DFT results

| formula | case | theory | remark | ΔG_ads (harmonic approximation, 200 °C, 10 Pa) [eV] | ΔG_ads (harmonic approximation, 300 °C, 10 Pa) [eV] | ΔG_ads (harmonic approximation, 400 °C, 10 Pa) [eV] |
|---|---|---|---|---|---|---|
| SiH₃I on Si-terminated NiSi₂(111) | - | rev-vdW-DF2 | this method missed its lab check on binding energies | 0.77 | 1.00 | 1.22 |
| cyclo[CH2CH2CH2CH2CHCH] adsorbed on Ir(111) | - | r2SCAN+rVV10//rev-vdW-DF2 | the same calculation in rev-vdW-DF2 missed its lab check on binding energies | -0.42 | -0.14 | 0.13 |
| IrF₃ on Al/Ir-terminated IrAl(110) | - | optB88-vdW//rev-vdW-DF2 | the same calculation in rev-vdW-DF2 missed its lab check on binding energies | -3.94 | -3.64 | -3.34 |
| Al(CH3)I2 adsorbed on Mo(111) | - | r2SCAN+rVV10//rev-vdW-DF2 | the same calculation in rev-vdW-DF2 missed its lab check on binding energies | -3.09 | -2.80 | -2.52 |
| MoOBr₄ bound to the (001) face of β-Mo₂N terminated by both molybdenum and nitrogen | - | rev-vdW-DF2 | this method missed its lab check on binding energies | -5.01 | -4.72 | -4.43 |
| surface-bound AlH₂(acac) on Cu(111) | acac: acetylacetonate | optB88-vdW//rev-vdW-DF2 | the same calculation in rev-vdW-DF2 missed its lab check on binding energies; some starts fell apart, so it may be short-lived | -0.03 | 0.24 | 0.52 |
| SiI₄ on Ni/Si-terminated NiSi(111) | - | r2SCAN+rVV10//rev-vdW-DF2 | the same calculation in rev-vdW-DF2 missed its lab check on binding energies; some starts fell apart, so it may be short-lived | 0.48 | 0.74 | 1.00 |
| CH₃C(CH₃)O on Al-terminated gamma-TiAl(110) | - | rev-vdW-DF2 | this method missed its lab check on binding energies | -0.15 | 0.15 | 0.44 |